DFT results

## H/Si(110) (H-capped everywhere but the reacting site), band of the Ge-H stretch of GeH bonded to Si (one mode per cell) at the reacting site after the step GeH3* → GeH* + H2(g) (at two bonded surface atoms (Si-GeH3 and Si-H)), slab model with a cell area of 1.3 nm²
r²SCAN+rVV10 results
remark: the product may have lower forms
mean bond distance of the stretching bonds: 1.578 angstrom
Cartesian interatomic force constant along the bond: 13.2 eV/Å²

## sinoite (disilicon dinitride oxide), H interstitial, q = 0, S = 1/2, approximate Cs symmetry
PBEsol on HSE06 geometries results
remark: this charge is never the stable one
total spin-up minus spin-down population of the H atoms: 0.82 electrons
total spin-up minus spin-down population of the N atoms: 0.10 electrons
total spin-up minus spin-down population of the O atoms: 0.07 electrons
total spin-up minus spin-down population of the Si atoms: 0.01 electrons

## the gas-phase dissociation Ta(NtBu)(OH)⁻ → Ta(NtBu) + OH⁻
ωB97M-V//ωB97X-D3(BJ) results
remark: not checked against measurements
D(0 K): 4.38 eV

## gaseous Hf(SH), name: (sulfanyl)hafnium
ωB97M-V without VV10//ωB97X-D3(BJ) results
magnitude of the dipole moment: 1.90 D

## gas-phase ion-pair process e⁻ + Y(NH2)2 → Y(NH2)⁺ + NH2⁻ + e⁻
r²SCAN-D4//ωB97X-D3(BJ) results
remark: not checked against measurements
thermochemical onset at 0 K: 9.02 eV

## dissociation of adsorbed BHCl into adsorbed BCl and H on Mo(321)
rev-vdW-DF2 results
B-H separation at the saddle point for the dissociating bond: 1.97 angstrom
ν_imag of the transition state (magnitude, slab frozen): 608 cm^-1
net QTAIM charge on the adsorbate in the transition state: -1.05 e
ZPE difference between transition state and initial state: -0.08 eV

## tBuNH2 adsorbed on Ir(111), with a quarter layer of O in fcc hollows (2×2), molecular adsorbate, areal density 0.98 nm⁻²
rev-vdW-DF2 results
shortest N_ads–Ir_surf bond distance: 2.20 angstrom

## reaction Ru(EtCp)(dmpd)* → Ru(CH3C(CH)CHC(CH2)CH3)(EtCp)* + H* on Ru(0001) precovered with 3.8 NH per nm², 1.59 nm² cell, dmpd: 2,4-dimethylpentadienyl
rev-vdW-DF2 results
C-H separation at the saddle point for the dissociating bond: 1.46 angstrom
ν_imag of the transition state (magnitude, slab frozen): 456 cm^-1
net QTAIM charge on the adsorbate in the transition state: -0.35 e
ZPE difference between transition state and initial state: -0.24 eV

## a-HfO2 (6.7 OH/nm²), reaction O-H* + Hf(OtBu)4 → O-Hf(OtBu)3* + tBuOH (Hf(OtBu)4 = tetrakis(tert-butoxo)hafnium) at a full inhibitor layer of butanethiol (bound by BuSH + OH* → C4H9S* + H2O; 3.3 per nm²), 1.19 nm² periodic slab model
HSE06-D3(BJ)//r²SCAN+rVV10 results
remark: not checked against measurements; a surface atom is drawn up, over an unknown barrier; an unconfirmed saddle; one patch of a glass that a learned potential made
ETS − E(separated reactants): 0.51 eV
ΔETS = ETS(with inhibitor) − ETS(without inhibitor), best site on each surface: 2.64 eV

## Zr (space group P63/mmc), slip by 1/3[1-100] on (0001)
r²SCAN results
length of the slip vector, b: 1.873 angstrom

## the gas-phase reaction HfCpCl3 + Si(NH2)(OSiH3)3 → Hf(NH2)CpCl2 + SiCl(OSiH3)3, second reactant: a molecular model of an amino group on oxide; surface modeled: silicon oxynitride
r²SCAN-D4//ωB97X-D3(BJ) results
remark: not checked against measurements; the saddle lies below the separated products; another of the model's groups binds in the highest saddle, which may lie too low
activation enthalpy ΔH‡ at 298 K for the singlet pathway from isolated reactants: 30.8 kJ/mol

## Ta(N(CH3)2)3 adsorbed on Si-terminated TaSi2(10-12)
optB88-vdW//rev-vdW-DF2 results
remark: the same calculation in rev-vdW-DF2 missed its lab check
ΔE_form (ref. Ta(s), CH4(g), NH3(g), H2(g)): 2.29 eV